| Crystal | Space group | Case | Method | Remark | E_form [eV] |
|---|---|---|---|---|---|
| palladium silicide | P31m | neutral Si vacancy (V_Si) (site 1 of 2), 27-atom simulation cell, Pd-rich chemical potentials | PET-OMat-S (machine-learned potential) | - | 0.02 |
| Nb4WCN4 | P3m1 | neutral Nb vacancy (V_Nb) (site 2 of 4), 40-atom supercell, referenced to the pure elements | DFT-r2SCAN | - | 3.79 |
| ordered GeS0.4Te0.6 | Cm | neutral S vacancy (V_S) (site 1 of 2), 30-atom supercell, referenced to the pure elements | PET-OMat-S (machine-learned potential) | - | 2.00 |
| Pt3PdSi2 | C222 | neutral Pt vacancy (V_Pt) (site 2 of 3), 24-atom supercell, referenced to the pure elements | PET-OMAD-S (machine-learned potential) | doubtful | 1.61 |
| V2TaMoC4 | C2/m | neutral C vacancy (Vac_C) (next to 1 Mo, 2 Ta and 3 V), 32-atom supercell, referenced to the pure elements | PET-OMAD-S (machine-learned potential) | - | -0.55 |
| In3NPAs | Imm2 | neutral O interstitial, 30-atom cell, from the pure elements | DFT-PBEsol | - | -1.17 |
| NaLaZr2O6 | Imm2 | neutral Na-on-La antisite defect (Na_La), 40-atom supercell, referenced to the pure elements | DFT-PBE | doubtful: it includes the strain energy of another functional's geometry | 7.80 |
| Mg6CuSb | Amm2 | neutral Cu vacancy (V_Cu), 32-atom supercell, referenced to the pure elements | PET-OMAD-S (machine-learned potential) | - | 0.18 |
| ordered Ge2Sn0.5Si0.5N4 | R3m | neutral Si-on-Ge antisite defect (Si_Ge) (6-fold site), 28-atom supercell, referenced to the pure elements | DFT-r2SCAN | doubtful: it includes the strain energy of another functional's geometry | -1.99 |
| ordered Sn0.25Ge0.75 | P3m1 | neutral Ge vacancy (V_Ge) (site 5 of 6), 32-atom simulation cell, Ge-rich chemical potentials | DFT-PBE | - | 1.90 |
| beta-silicon nitride | - | neutral native Si interstitial (Si_i), 28-atom simulation cell, Si-rich chemical potentials | optB86b-vdW | doubtful: it includes the strain energy of another functional's geometry | 6.03 |
| ordered Hf0.5Zr0.5C | R-3m | neutral Zr-on-Hf antisite defect (Zr_Hf), 28-atom supercell, referenced to the pure elements | PBE+rVV10L | doubtful: it includes the strain energy of another functional's geometry | 0.21 |
| WS2 | P63/mmc | neutral S vacancy, 24-atom cell, S-rich | PBE+D3(BJ) | - | 3.46 |
| TaWSi4 | C2/m | neutral W vacancy (V_W), 36-atom supercell, referenced to the pure elements | r²SCAN+SOC | doubtful: it includes the strain energy of another functional's geometry | 4.00 |
| CdHg2Se3 | P3m1 | neutral Hg-on-Se antisite defect (Hg_Se) (next to 4 Hg), 24-atom supercell, referenced to the pure elements | DFT-PBE | - | 1.46 |
| ordered Hg0.5Zn0.5S | P3m1 | neutral Hg vacancy (V_Hg) (site 3 of 3), 36-atom supercell, referenced to the pure elements | DFT (LDA) | doubtful: it includes the strain energy of another functional's geometry | 2.91 |
| La2FeCoSi2 | P-4m2 | neutral Fe-on-Si antisite, 24-atom cell, from the pure elements | MACE-MPA-0 (machine-learned potential) | - | 2.46 |
| NaH6Al3Se2O14 | R-3m | neutral H vacancy (V_H), 26-atom supercell, referenced to the pure elements | DFT-PBEsol | - | 3.22 |
| ordered Ge0.75Si0.25O2 | Cmmm | neutral native O interstitial (O_i), 24-atom supercell, referenced to the pure elements | DFT-r2SCAN | doubtful: it includes the strain energy of another functional's geometry | 3.52 |
| LaY3N4 | Cmmm | neutral native Y interstitial (Y_i), 32-atom supercell, referenced to the pure elements | DFT-PBEsol | - | 4.62 |
| CoNi2Si6 | C2/m | neutral Co vacancy (V_Co), 36-atom supercell, referenced to the pure elements | MACE-MPA-0 (machine-learned potential) | - | 2.87 |
| Hf3CN2 | P-3m1 | neutral Hf vacancy (V_Hf) (next to 6 N), 24-atom supercell, referenced to the pure elements | PET-OMat-S (machine-learned potential) | - | 2.69 |
| Cu2ScAlO4 | P2/m | neutral Cu-on-Al antisite defect (Cu_Al), 32-atom supercell, referenced to the pure elements | DFT-PBEsol | - | 6.22 |
| ordered Ge1.5Si1.5N4 | R-3m | neutral N vacancy (V_N) (next to 3 Ge and 1 Si), 28-atom supercell, referenced to the pure elements | DFT-r2SCAN | doubtful: it includes the strain energy of another functional's geometry | 4.18 |